Calculated properties

With r2SCANh, we obtain for ordered Mg0.5Hg0.0625Cd0.1875Zn0.25S [I-4m2] a calculated E_gap with SO coupling of 3.23 eV, a volumetric mass density of 3.49 g/cm^3 and a decomposition energy (negative if stable) of 24 meV atom⁻¹.

Calculations on Ag7CuMg16Ga8Te32 [I-42m] with HSEsol yield a calculated E_gap with SO coupling of 1.85 eV, a volumetric mass density of 4.86 g/cm^3 and a decomposition energy (negative if stable) of 15 meV atom⁻¹.

Calculations on Ti9SnO20 [C2/m] with HSE yield a calculated E_gap with SO coupling of 3.44 eV.

With HSEsol, we obtain for PbMg7Ga16Te16Se16 [C2] a calculated E_gap with SO coupling of 2.10 eV, a volumetric mass density of 4.99 g/cm^3 and a decomposition energy (negative if stable) of 42 meV atom⁻¹.

Calculations on Al54AsN53 [R3] with HSE yield a calculated E_gap with SO coupling of 4.51 eV.

With HSE, we obtain for Sr15MgSc32O64 [Fmm2] a calculated E_gap with SO coupling of 4.49 eV.

With HSE, we obtain for La7ScNb24O72 [Cm] a calculated E_gap with SO coupling of 3.39 eV.

With HSE, we obtain for Ba15PbCu32O32 [I-4m2] a calculated E_gap with SO coupling of 2.59 eV, a volumetric mass density of 6.01 g/cm^3 and a decomposition energy (negative if stable) of 6 meV atom⁻¹.

Calculations on Ca16Bi31SbO64 [Cm] with HSE yield a calculated E_gap with SO coupling of 2.68 eV.

With r2SCANh, we obtain for ordered Cd0.125Zn1.875SiO4 [P1] a calculated E_gap with SO coupling of 4.24 eV, a volumetric mass density of 4.34 g/cm^3 and a decomposition energy (negative if stable) of 21 meV atom⁻¹.

With r2SCANh, we obtain for LaBi15O24 [P1] a calculated E_gap with SO coupling of 3.35 eV, a volumetric mass density of 8.44 g/cm^3 and a decomposition energy (negative if stable) of 30 meV atom⁻¹.

With r2SCANh, we obtain for ordered Ba1.875Sr0.125SnO4 [Cm] a calculated E_gap with SO coupling of 4.38 eV, a volumetric mass density of 6.60 g/cm^3 and a decomposition energy (negative if stable) of 3 meV atom⁻¹.

Calculations on Cs2Mg3SnP4 [P-3m1] with HSE yield a calculated E_gap with SO coupling of 1.29 eV and a decomposition energy (negative if stable) of -10 meV atom⁻¹.

Calculations on Sc3InS6 [I41/amd] with HSE yield a calculated E_gap with SO coupling of 1.82 eV.

With HSE, we obtain for Sc12Al11AsN24 [Pm] a calculated E_gap with SO coupling of 2.50 eV, a volumetric mass density of 3.56 g/cm^3 and a decomposition energy (negative if stable) of 238 meV atom⁻¹.

With HSE, we obtain for ordered LaIn0.125Al0.875O3 [Pm-3m] a calculated E_gap with SO coupling of 4.70 eV, a volumetric mass density of 6.69 g/cm^3 and a decomposition energy (negative if stable) of 52 meV atom⁻¹.

Calculations on Zn15SnTa8N24 [P1] with HSE yield a calculated E_gap with SO coupling of 1.59 eV, a volumetric mass density of 7.70 g/cm^3 and a decomposition energy (negative if stable) of 59 meV atom⁻¹.

Calculations on La12Sb3PO28 [C2/m] with r2SCANh yield a calculated E_gap with SO coupling of 4.11 eV, a volumetric mass density of 6.51 g/cm^3 and a decomposition energy (negative if stable) of 82 meV atom⁻¹.

With r2SCANh, we obtain for Ga15AlN16 [Im-3m] a calculated E_gap with SO coupling of 2.04 eV, a volumetric mass density of 7.30 g/cm^3 and a decomposition energy (negative if stable) of 464 meV atom⁻¹.

Calculations on BaMg8Zn15S24 [P1] with r2SCANh yield a calculated E_gap with SO coupling of 3.74 eV, a volumetric mass density of 3.39 g/cm^3 and a decomposition energy (negative if stable) of 55 meV atom⁻¹.

Calculations on YAg4Ir3(SO4)8 [C2/m] with HSE yield a calculated E_gap with SO coupling of 3.55 eV, a volumetric mass density of 4.71 g/cm^3 and a decomposition energy (negative if stable) of 13 meV atom⁻¹.

Calculations on Y18Cu6SnSi5S42 [R3] with r2SCANh yield a calculated E_gap with SO coupling of 2.77 eV, a volumetric mass density of 4.08 g/cm^3 and a decomposition energy (negative if stable) of 5 meV atom⁻¹.

Calculations on BiTa3Nb8O28F4 [Cmmm] with HSE yield a calculated E_gap with SO coupling of 3.37 eV, a volumetric mass density of 6.30 g/cm^3 and a decomposition energy (negative if stable) of 58 meV atom⁻¹.

With HSEsol, we obtain for ordered Hg0.0625Cd0.4375Zn0.5Te0.75Se0.25 [P1] a calculated E_gap with SO coupling of 1.31 eV, a volumetric mass density of 5.96 g/cm^3 and a decomposition energy (negative if stable) of 27 meV atom⁻¹.

With HSE06+D3, we obtain for CdSn7(SCN)8F8 [Cm] a calculated E_gap with SO coupling of 3.35 eV, a volumetric mass density of 3.44 g/cm^3 and a decomposition energy (negative if stable) of 305 meV atom⁻¹.

With HSE, we obtain for BaPb2(SO4)3 [P1] a calculated E_gap with SO coupling of 5.25 eV.

With r2SCANh, we obtain for LuIn24Al7N32 [P1] a calculated E_gap with SO coupling of 1.43 eV, a volumetric mass density of 6.50 g/cm^3 and a decomposition energy (negative if stable) of 66 meV atom⁻¹.

Calculations on Ti9GeO20 [C2/m] with HSE yield a calculated E_gap with SO coupling of 3.35 eV.

Calculations on ordered Y2Zr1.875Ti0.125O7 [R-3m] with HSE yield a calculated E_gap with SO coupling of 4.43 eV.

With r2SCANh, we obtain for Ti8GeO3(CO3)15 [P1] a calculated E_gap with SO coupling of 3.39 eV, a volumetric mass density of 2.74 g/cm^3 and a decomposition energy (negative if stable) of 55 meV atom⁻¹.

With r2SCANh, we obtain for Cu16SbP15N32 [I-4] a calculated E_gap with SO coupling of 2.64 eV, a volumetric mass density of 5.46 g/cm^3 and a decomposition energy (negative if stable) of 47 meV atom⁻¹.

Calculations on Mg16Zn8TeSe15S8 [P1] with r2SCANh yield a calculated E_gap with SO coupling of 3.52 eV, a volumetric mass density of 3.57 g/cm^3 and a decomposition energy (negative if stable) of 38 meV atom⁻¹.